Simulation summary

compound & method & remark & thermochemical threshold energy at 0 K [eV] \\
\hline
the gas-phase ion-pair formation e⁻ + BEt2 → BEt⁺ (rearranged) + C2H5⁻ + e⁻ & PBE0-D3(BJ)//ωB97X-D3(BJ) & not checked against measurements & 11.85 \\
I⁻ formation from gaseous MnI$_3$ by electron-induced ion-pair dissociation, leaving MnI$_2$⁺ & CCSD(T)//ωB97X-D3(BJ) & not checked against measurements & 7.30 \\
H⁻ formation from gaseous RuHCl by electron-induced ion-pair dissociation, leaving RuCl⁺ & B2GP-PLYP-D3(BJ)//ωB97X-D3(BJ) & not checked against measurements; a ground state's spin is unsure & 9.96 \\
AlH⁻ formation through loss of neutral NH$_2$ in DEA to gaseous AlH(NH$_2$) & r2SCAN-D4//ωB97X-D3(BJ) & not checked against measurements & 2.83 \\
gas-phase DEA reaction SiH$_2$FI + e⁻ → SiHFI⁻ + H & r2SCAN-D4//ωB97X-D3(BJ) & not checked against measurements & 1.49 \\
gas-phase dissociative ionization e⁻ + WO2(NMe2) → WO2 + NMe2⁺ + 2 e⁻ & B2GP-PLYP-D3(BJ)//ωB97X-D3(BJ) & not checked against measurements; a ground state's spin is unsure; the ion is taken intact, though it has a lower isomer & 13.25 \\
gas-phase dissociative ionization e⁻ + BF3(PMe3) → BF2(PMe3)⁺ + F + 2 e⁻ & ωB97M-V//ωB97X-D3(BJ) & not checked against measurements & 11.76 \\
the gas-phase dissociative ionization e⁻ + CFClI → CFI + Cl⁺ + 2 e⁻ & B2GP-PLYP-D3(BJ)//ωB97X-D3(BJ) & not checked against measurements & 15.64 \\
gas-phase dissociative electron attachment e⁻ + B(OiPr)3 → B(OiPr)2 + OiPr⁻ & ωB97M-V//ωB97X-D3(BJ) & not checked against measurements & 4.18 \\
gas-phase DEA reaction SbClBr$_2$ + e⁻ → SbBr$_2$⁻ + Cl & B2GP-PLYP-D3(BJ)//ωB97X-D3(BJ) & not checked against measurements; a ground state's spin is unsure & 1.30 \\
loss of F⁻ from GaF$_3$(CO) on gas-phase electron attachment to leave neutral GaF$_2$(CO) & CCSD(T)//ωB97X-D3(BJ) & not checked against measurements & 2.21 \\
the gas-phase ion-pair formation e⁻ + Al(EtCp) → Al⁺ + EtCp⁻ + e⁻ & PBE0-D3(BJ)//ωB97X-D3(BJ) & not checked against measurements & 8.36 \\